Simulation summary

compound & theory & separation between the metal and substrate slabs [angstrom] \\
\hline
Cu(001) on ZrO2-terminated BaZrO3(001) & r2SCAN+rVV10 & 2.21 \\
Ir(111) on Mo2N(001) (anti-anatase structure) & r2SCAN+rVV10 & 2.18 \\
Co(0001) on rutile-type TiO2(100) & r2SCAN+rVV10 & 1.46 \\
Rh(111) on Pb-terminated PbTiO3(100) & r2SCAN+rVV10 & 2.29 \\
Ti(0001) on YF3(010) & r2SCAN+rVV10 & 1.66 \\
Sn(100) on ZnF2(110) (rutile structure) & r2SCAN+rVV10 & 2.28 \\
Re(0001) on Si-terminated La2SiO5(010) & r2SCAN+rVV10 & 2.10 \\
Os(0001) on bixbyite-type In2O3(110) & r2SCAN+rVV10 & 1.81 \\
RuAl(110) on ZnO(10−10) & r2SCAN+rVV10 & 1.93 \\
TiAl(101) on N-terminated Ta2N(−12−11) & r2SCAN+rVV10 & 1.34 \\
Ir(001) on AlF3(01−12) & r2SCAN+rVV10 & 2.15 \\
V(110) on Sr-terminated SrHfO3(010) & r2SCAN+rVV10 & 2.39 \\